{"formula": "dizirconium silicide (Zr2Si)", "sg": "P-62m", "case": "(10-10) surface plane, 12.7 Å thick film", "xc": "PBEsol", "surface energy [J/m2]": 2.1}
{"formula": "Fe3Ga2", "sg": "R-3m", "case": "(10-11) surface, 13.5 Å film", "xc": "PBEsol", "mean distance to the nearest neighbour [Å]": 2.428, "distance between the film's outermost nuclei [Å]": 12.63, "shortest distance between two atoms [Å]": 2.392}
{"formula": "(10-10)-oriented La3In2Ga surface", "sg": "P-3m1", "case": "14.1 Å thick film", "xc": "PBEsol", "surface energy [J/m2]": 1.0}
{"formula": "dicobalt germanide (Co2Ge)", "sg": "Pnma", "case": "(100) surface plane, 4.9 Å thick film", "xc": "r2SCAN", "net moment [μB/atom]": 1.0}
{"formula": "Ti3RhZn2", "sg": "P4mm", "case": "Cd replacing Zn (next to 1 Rh, 9 Ti and 4 Zn), site fraction 1/8", "xc": "r²SCAN+SOC", "remark": "doubtful: it includes the strain energy of another functional's geometry", "substitution energy [eV]": 0.7}
{"formula": "(001)-oriented FePd3Cu surface", "sg": "Cmcm", "case": "3.9 Å thick film", "xc": "HSE06", "remark": "doubtful: it includes the strain energy of another functional's geometry", "surface energy [J/m2]": 1.6}
{"formula": "VSe5", "sg": "Cmcm", "case": "sheet, 1 layer", "xc": "rVV10", "spin polarisation near the Fermi level [%]": 24.69, "largest spin moment on one atom [μB]": 1.108}
{"formula": "InGa3PSb3", "sg": "P1", "case": "(010) surface, 8.5 Å film", "xc": "r2SCAN", "surface energy [J/m2]": 0.5}
{"formula": "(110)-oriented Ra2LaOsO6 surface", "sg": "Fm-3m", "case": "12.2 Å thick film", "xc": "HSEsol", "remark": "not the ground state", "largest spin moment on one atom [μB]": 1.650}
{"formula": "(100)-oriented Li5CuO4 surface", "sg": "C2/m", "case": "8.9 Å thick film", "xc": "TM", "electron affinity [eV]": 4.5}
{"formula": "K2NbSnO6", "sg": "Fm-3m", "case": "Bi replacing Nb, site fraction 1/4", "xc": "optB86b-vdW", "density of states within about 0.4 eV of the Fermi level [states/eV per atom]": 0.515}
{"formula": "(001)-oriented Nb4O5 surface", "sg": "P4_2/nmc", "case": "4.8 Å thick film", "xc": "BLYP", "calculated band gap [eV]": 0.0}